With PBEsol, we obtain for KLiNb₂Se₄ in P3̄m1 (ε_[112̄0] = +1%, uniaxial) a mean transverse strain of -0.233 %.

Calculations on TaWMo2N2 in P21/m (+3% uniaxial strain along [100]) with PBEsol yield a density of states within about 0.4 eV of the Fermi level of 0.331 states/eV per atom and a uniaxial stress, positive in tension of 11.28 GPa.

With PBEsol, we obtain for YRu₂RhSi₂ in Cmmm ([100]–[001] shear strain: +2.25%) a density of states within about 0.2 eV of the Fermi level of 0.660 states/eV per atom, an energy relative to the unstrained cell of 2.916 meV/atom and a shear stress of 2.643 GPa.

With PBEsol, we obtain for CoAgCu₂ in R3m a magnetic moment of 0.41 μB per atom.

Calculations on TiV₃O₆ in R3 with PBEsol yield a calculated band gap of 0.00 eV.

Calculations on a sheet of ordered Cd₀.₅Hg₀.₅Br₂ (+3.2% in-plane uniaxial strain perpendicular to the shortest lattice vector) with PBE+D3(BJ) yield an ionization energy of 7.04 eV.

With WC, we obtain for a sheet of BiSbTe₃ a calculated smallest direct gap of 0.490 eV.

Calculations on FePb₂TaO₆ in Pmna with LDA (remark: not the ground state) yield a magnetic moment of 0.37 μB per atom.

Calculations on simple cubic elemental tin with PET-OMat-S (machine-learned potential) yield a bulk modulus of 47 GPa. Experimentally, Sn (β-Sn (white), I41/amd) has a bulk modulus of 56.6 GPa (295 K).

Calculations on PdMn in P4/mmm (on the lattice of NiMn) with PBE yield a density of states within about 0.2 eV of the Fermi level of 0.641 states/eV per atom, a spin polarisation near the Fermi level of -56.47 % and a largest spin moment on one atom of 3.676 μB. Measurements on unstrained PdMn (CuAuI type, P4/mmm) find an ordered moment of 4.4 μB (for Mn, 298 K, neutron diffraction).

With PBEsol, we obtain for La₂MnAlO₆ in P4/mmm a formation energy of -3.06 eV per atom.

Calculations on BaCaTa₂O₆ in I4̄2m with MACE-MPA-0 (machine-learned potential) yield a lowest optical phonon at the zone centre (negative if imaginary) of -79.37 cm⁻¹.

Calculations on In₂GeSiO₇ in Cm with WC yield a formation energy of -2.05 eV per atom.

With PET-OMAD-S (machine-learned potential), we obtain for CdMgSeTe in P4/mmm (remark: without LO-TO splitting) a highest zone-center phonon of 217 cm⁻¹.

Calculations on MgZnSi₂N₄ in Pc (pressurized to 10 GPa) with PBEsol yield a longest distance from N to its first shell of neighbours of 1.743 Å and a change in volume of -4.599 %.

With SevenNet-0 (machine-learned potential), we obtain for Ga₂AlNP₂ in Imm2 (pressurized to 10 GPa) a volume of 15.7 Å³ per atom.